beta-silicon nitride, carbon in an interstitial position (C_i), charge +3, spin 1/2, about Cs symmetry, nucleus: N with 1 C at 1.41 Å and 2 Si at 1.73 Å, 1.41 Å from the atom with the most spin by HSE06 => isotropic part of the nitrogen-14 hyperfine tensor 16.9 MHz, ¹⁴N anisotropic hyperfine constant b (A∥ = a + 2b) 7.69 MHz, quadrupolar coupling constant CQ for nitrogen-14 2.35 MHz, EFG asymmetry (Vxx − Vyy)/Vzz 0.81, N↑ − N↓ in the atom's Voronoi cell 0.139 electrons, l = 0 projected spin population in the atom's PAW sphere 0.007 electrons
wurtzite GaN (space group P63mc), Na on Ga's site, charge +1, spin 3/2, about C3v symmetry, nucleus: N with 3 Ga at 1.90 to 1.91 Å and 1 Na at 2.22 Å, 3.55 Å from the atom with the most spin by DD-PBE0 on HSE06 geometries => isotropic part of the nitrogen-14 hyperfine tensor 5.21 MHz, ¹⁴N anisotropic hyperfine constant b (A∥ = a + 2b) 4.49 MHz, quadrupolar coupling constant CQ for nitrogen-14 0.10 MHz, N↑ − N↓ in the atom's Voronoi cell 0.286 electrons